compound; symmetry; method; volume [Å³/atom]
AgBaAsSe3; P21/m; SevenNet-l3i5 (machine-learned potential); 27